Simulation summary

1. Ca4Al6O13 in I-43m, Sn substituting for Al, 1 in 12: DFT-PBEsol (remark: doubtful: the moment doesn't fit the electron count, so bands are partly filled on this k-mesh) computed max. energy gap near E_F 2.950 eV, computed energy gap between occupied and unoccupied states 0.000 eV
2. (11-20)-oriented AlGaSe3 surface in R3c, no. 161, 12.9 Å thick layer: DFT-r2SCAN (remark: doubtful: the cells may differ in a second way, such as a distortion that only some of them made, so their differences needn't come from the stated change) CBM depth below vacuum 4.99 eV
3. Pt4TaY2Ge3 in C222, no. 21, gold-for-platinum substitution (Au_Pt) (site 3 of 3), 1 in every 12 substituted: PET-OMat-S (machine-learned potential) substitution energy 1.34 eV
4. BeMgPo2 in P-4m2, no. 115: DFT-r2SCAN incompressibility 40 GPa
5. (0 1 0)-oriented In2PAs surface in Cm, no. 8, 6.3 Å thick layer: DFT-HSE06 mean nearest-neighbor separation 2.562 angstrom, distance between the top and bottom atomic planes of the slab 4.801 angstrom, minimum atomic pair distance r_min 2.514 angstrom
6. (1 1 0)-oriented Al5Ni2CoRu2 surface in P4mm, no. 99, 8.3 Å thick layer: DFT-r2SCAN E_vac − E_F 4.89 eV
7. WFe3 in Pm-3m: DFT-PBEsol density of states N(E) averaged over approximately E_F ± 0.2 eV 1.059 states/eV per atom, Fermi-surface average of v_F 3.037 10⁵ m/s, spin polarisation of the electronic states near the Fermi level -45.06 %, max. atomic spin moment m_s 0.688 Bohr magnetons
8. (11-20)-oriented NbLa2MgO6 surface in R-3, no. 148, 5.7 Å thick layer: DFT-r2SCAN CBM depth below vacuum 2.93 eV
9. AlIrF6 in R-3, no. 148, neutral missing iridium atom (v_Ir), 32-atom cell, chemical potentials of the pure elements: SevenNet-l3i5+D3(BJ) (machine-learned potential) E_form 2.84 eV
10. hexagonal magnesium diboride, sodium-for-magnesium substitution (Na_Mg), 1 in every 8 substituted: DFT (LDA) density of states N(E) averaged over approximately E_F ± 0.4 eV 0.235 states/eV per atom
11. CuAuB2S4 in P1: DFT-r2SCAN average nearest-neighbor distance around Au (CN = 5) 2.428 angstrom
12. NiPtCo5Fe5 in Imm2, no. 44, neutral missing iron atom (v_Fe) (site 4 of 5), 24 atoms/cell: DFT-r2SCAN average displacement of first-nearest-neighbor atoms away from the defect site -0.014 angstrom, maximum displacement of a host atom from its unrelaxed position 0.084 angstrom
13. AsSeCl in P2_1/m, no. 11: r2SCAN+D3(BJ) formation energy -0.42 eV atom⁻¹
14. (1 0 0)-oriented In6Rh4La surface in I-42m, no. 121, 10.3 Å thick layer: DFT-r2SCAN mean nearest-neighbor separation 2.681 angstrom, distance between the top and bottom atomic planes of the slab 9.180 angstrom, minimum atomic pair distance r_min 2.590 angstrom
15. MgAg5Ga6 in C2/m, (010) surface, 13.2 Å film: DFT-HSE06 E_vac − E_F 4.31 eV
16. AgAuZrMg in F-43m, no. 216, hafnium-for-zirconium substitution (Hf_Zr), 1 in every 8 substituted: DFT-r2SCAN substitution energy 0.25 eV